DFT results

Crystal & Symmetry & Functional & Result \\
\hline
NiPdZn2 & #123 & r2SCAN meta-GGA & CIELAB lightness L* 80; color coordinate a* 1; b* 10; chroma C* 10 \\
GeSiCl & #164 & r2SCAN + spin-orbit coupling & hole-band spin splitting 0.00 meV; k-linear spin-splitting coefficient of the valence band 0.00 eV Å; spin splitting Δ_CB 0.00 meV; conduction-band spin-splitting coefficient α 0.00 eV Å \\
TlSrPS4 & #62 & r2SCAN+rVV10 & m_e* (DOS) 0.42 m_e; N_c at 300 K 6.8e+18 cm⁻³; energy difference between the first and second conduction bands 0.50 eV; effective mass of holes 1.2 m_e; hole density-of-states effective mass 2.9 m_e; valence band effective density of states N_v at 300 K 1.2e+20 cm⁻³ \\
Na2AuSn3 & P63/mmc & r2SCAN meta-GGA & gold 5d occupation number per atom 9.7; E_F-referenced center of mass of the occupied Au 5d partial DOS -4.81 eV; tin 5s occupation number per atom 1.5; E_F-referenced center of mass of the occupied Sn 5s partial DOS -7.70 eV; tin 5p occupation number per atom 2.9; E_F-referenced center of mass of the occupied Sn 5p partial DOS -3.01 eV \\
x-Ca2SiO4 & P21/c & r2SCAN meta-GGA & m_e* (DOS) 0.52 m_e; N_c at 300 K 9.4e+18 cm⁻³; energy difference between the first and second conduction bands 1.05 eV; effective mass of holes 16 m_e; hole density-of-states effective mass 17 m_e; valence band effective density of states N_v at 300 K 1.7e+21 cm⁻³ \\
Ca3PdAs2 & #62 & r2SCAN + spin-orbit coupling & hole-band spin splitting 0.00 meV; k-linear spin-splitting coefficient of the valence band 0.00 eV Å; spin splitting Δ_CB 0.00 meV; conduction-band spin-splitting coefficient α 0.00 eV Å \\
La3CoGa10 & #47 & r2SCAN meta-GGA & real part of the dielectric function at 633 nm 4.2; imaginary part of the relative permittivity at 633 nm 23 \\
LiPdF5 & C2/c & HSE06 hybrid DFT & computed band gap 2.4 eV \\
CsAgPb2Br6 & #146 & r2SCAN+rVV10 & electric field gradient V_zz at Cs 6.44 ×10²¹ V/m²; η_Q(Cs) 0.00; magnitude of the Cs quadrupole coupling constant 0.534 MHz; frequency of the uppermost Cs NQR line 0.114 MHz; electric field gradient V_zz at Ag -0.34 ×10²¹ V/m²; η_Q(Ag) 0.05 \\
Ba3YMo2O9 & #12 & r2SCAN+U & hole mass along the b-axis 5.1 m_e; m*_h,a 10 m_e \\
KCeMgBr6 & #163 & r2SCAN+U & net magnetization 0.1 Bohr magnetons per atom \\
Sc3RuAl2 & #123 & r2SCAN meta-GGA & reflectivity at 450 nm 52 %; reflectivity at 550 nm 55 %; reflectivity at 633 nm 57 %; reflectivity at 650 nm 57 % \\
Ho3AlC & Pm-3m & r2SCAN meta-GGA & CIELAB lightness L* 74; color coordinate a* 1; b* -6; chroma C* 6 \\
LiNbO3-type MgTiO3 & R3c & r2SCAN shifted to the HSE06 gap & energy at which direct absorption first reaches 1 per micrometre 5.32 eV; computed absorption onset energy minus bandgap 0.20 eV; energy at which direct absorption first reaches 10 per micrometre 5.34 eV; direct contribution to the absorption coefficient at 589 nm 0.00 per μm; theoretical maximum power conversion efficiency of a 0.5 μm thick solar cell from direct absorption 0.0 % \\
SrSn4Se6 & P1 & r2SCAN+rVV10 & computed band gap 1.1 eV \\
PdPt3Zn7 & #63 & r2SCAN meta-GGA & plasma frequency 4.97 eV; Fermi-surface rms average of v_F 7.31 ×10⁵ m/s; λ × ρ_0 15.6 ×10⁻¹⁶ Ω m²; minimum unscreened plasma frequency 4.65 eV; largest intraband plasma frequency 5.42 eV; ρ × λ (best axis) 12.5 ×10⁻¹⁶ Ω m² \\